Computed values

Q: What does r2SCAN+rVV10 give for the reaction P-O + NH3 → P-NH2 + H-O of one molecule with one P-O bond in amorphous phosphosilicate with a 1:8 phosphorus-to-silicon atom ratio (represented by Si32P4O74) (at one 1.57 Å bond picked as typical, with the attacked P bonded to 4 O, and the leaving O to 1 P and 1 Si at an angle of 134° to the bond, at the transition state) (remark: the glass is a bond-switching model; the highest of 2 saddles; the H passes by way of another atom; a higher saddle may lie on the way)?
A: The attacked-P Bader charge is 3.70 e, the atoms-in-molecules (AIM) net charge of the leaving oxygen is -1.58 e, the Bader charge on the N atom of the molecule is -1.40 e and the AIM charge on the hydrogen atom being transferred is 0.57 e.

Task: estimate the r2SCAN+rVV10 result for the reaction P=O + HF → P(F)-OH of one molecule with one P=O bond in borophosphosilicate glass with a 3:2:14 molar ratio of boron to phosphorus to silicon (model composition Si28B6P4O75) (at one 1.46 Å bond picked for a low transition state and for a low product, with the attacked P bonded to 4 O, and the double bond's O to 1 P, with the molecule beside it, before it reacts) (remark: the glass is a bond-switching model).
Answer: attacked-P Bader charge 3.75 e, net Bader charge on the double-bond oxygen -1.47 e, Bader charge on the F atom of the molecule -0.82 e and AIM charge on the hydrogen atom being transferred 0.76 e